At the r2SCAN level, Ta2Ru3Sn2 [R3m] shows an incompressibility of 215 GPa.
According to r2SCAN, ScHfTi2As2 [I4mm, tetragonal] has a Sc 3d orbital occupancy per atom of 2.0, a DOS-weighted average of E − E_F over occupied Sc 3d states of -2.02 eV, a Hf 5d orbital occupancy per atom of 3.3, a DOS-weighted average of E − E_F over occupied Hf 5d states of -2.38 eV, a Ti 3d orbital occupancy per atom of 3.0 and a DOS-weighted average of E − E_F over occupied Ti 3d states of -1.66 eV.
At the r2SCAN level, Ni5RuRh6 [Cmmm] shows a net spin moment of 0.67 μB per atom.
At the r2SCAN level, Rh2InSi [Pmmn, orthorhombic] shows an unscreened free-carrier plasma energy ħω_p of 4.70 eV, a lowest principal unscreened plasma frequency of 3.59 eV, a lowest plasmon energy of 17.76 eV, a −Re(ε)/Im(ε) at a wavelength of 633 nm of 0.07, a fraction of incident sunlight absorbed by an opaque specimen of 43 % and a T_vis of a 10 nm film of 33 %.